DFT results

At the MS2 level, Mo3TaAs4 (P-6m2, No. 187) (remark: doubtful: it includes the strain energy of another functional's geometry) shows a formation energy of -0.36 eV per atom.
At the CHGNet 0.3.0 (machine-learned potential) level, CuAu2Co (C2/m, No. 12) (at 3 GPa) shows a volume of 14.8 Å³ per atom.
According to PET-OMat-S (machine-learned potential), InGa2PAs2 (P3m1) (remark: without LO-TO splitting) has a highest zone-center phonon frequency of 313 cm⁻¹.
At the SevenNet-0+D3(BJ) (machine-learned potential) level, BiSbS2I2 (Pmn21, No. 31) (+0.5% uniaxial strain parallel to [100]) (remark: without LO-TO splitting) shows a highest zone-center phonon frequency of 281 cm⁻¹.
At the PET-OMAD-S (machine-learned potential) level, NbTaN2 (P-3m1, No. 164) (-2.4% biaxial strain parallel to (0001)) shows a volume of 10.1 Å³ per atom.
According to PET-OMAD-S (machine-learned potential), Pb3Cd4Sr4Te3 (Cm, No. 8) (under biaxial strain of -4.5% in the (001) plane, other dimensions fixed) has an energy relative to the unstrained cell of 29.91 meV/atom and a mean in-plane stress, positive in tension of -3.734 GPa.
According to PBE+D3(BJ), NbSSe (P-6m2, No. 187) (+1.5% biaxial strain parallel to (0001)) has a strain normal to the (0001) plane of -0.630 %.
At the PBE level, Sn4S3Se (Cmmm, No. 65) shows a volume of 26.0 Å³ per atom.